Crystal & Symmetry & System & Method & Result \\
\hline
gamma-GeSe & P6$_{3}$mc & - & r²SCAN & computed gap between filled and empty levels 0.133 eV \\
CaPtGa$_{5}$ & P4/mmm & - & r²SCAN & density of states within about 0.4 eV of the Fermi level 0.280 states/eV per atom \\
PbCd3S4 & Cm & Se substituting for S (next to 3 Cd), 1 in 16 & BEEF-vdW & computed widest gap near the Fermi level 1.350 eV; computed gap between filled and empty levels 1.350 eV \\
TiBi$_{2}$ (101) & I4/mcm & 6.7 Å thick film & PBEsol+DMFT & largest lasting moment of a d shell in the paramagnet 0.359 μB; largest instantaneous moment of a d shell 1.724 μB; mass enhancement of the quasiparticles 1.232 \\
phi-AgIn$_{2}$ (100) & - & 6.8 Å thick film & HSE06 & work function 4.1 eV \\
MoRuGe$_{4}$ (100) & P2$_{1}$/m & 12.6 Å thick film & GGA-PBEsol & surface energy 1.4 J/m2 \\
HfZrTa2Si2 & I4mm & (100) surface, 7.6 Å film & HSE06 & work function 4.2 eV \\
Na$_{2}$SiTeO$_{6}$ & R3 & - & r²SCAN0 & computed widest gap near the Fermi level 6.579 eV; computed gap between filled and empty levels 6.579 eV \\